Computed values

transition-state theory on r²SCAN+rVV10 predicts that the etch step (*O)Si(OH)3 + H2O(g) → *OH + Si(OH)4(g) (H2O breaking the last Si-O back bond; once the site has reacted with 2 H2O) on (10-10) α-quartz SiO<sub>2</sub> bearing 7.6 vicinal OH groups per nm² (1.31 nm² supercell) (remark: this method missed its lab check on barriers; the products lie above the transition state) has a base-10 logarithm of the reaction rate in s⁻¹ per unoccupied site, starting from the gaseous reactant at 1 Torr and 250 °C of -3.9, a base-10 logarithm of the reaction rate in s⁻¹ per unoccupied site, starting from the gaseous reactant at 1 Torr and 600 °C of -1.4, a log10 k (k in s⁻¹, reaction from the adsorbed state, 25 °C) of -9.7, a log10 k (k in s⁻¹, reaction from the adsorbed state, 250 °C) of 0.2 and a log10 k (k in s⁻¹, reaction from the adsorbed state, 600 °C) of 5.5.